Calculated properties

## LaPd₂Ga₃ (101̄1) surface (P6/mmm), top layer half a layer of Pd, then Ga
DFT (r2SCAN) results
work function Φ: 4.37 eV

## Mn₂SnS₄ (110) surface (Cmmm), top layer half a layer of MnSn, then 2 S, from the bulk band edges
hybrid DFT (HSE06) results
E_vac − E_VBM: 6.23 eV

## CaZn3O4 (Cm), Li on Zn's site, site 2a at 0.24 0 0.89
hybrid DFT (HSE06) results
remark: further charges may be stable
(+1/-1) transition level above the valence band: 0.73 eV
(+1/-1) transition level below the conduction band: 2.29 eV

## CuAu-ordered GaAs₀.₅P₀.₅ (P4̄m2), substitutional oxygen on the phosphorus site (OP)
r²SCAN with HSE06 band edges results
remark: further charges may be stable
(+1/-1) transition level above the valence band: 0.99 eV
(+1/-1) transition level below the conduction band: 0.91 eV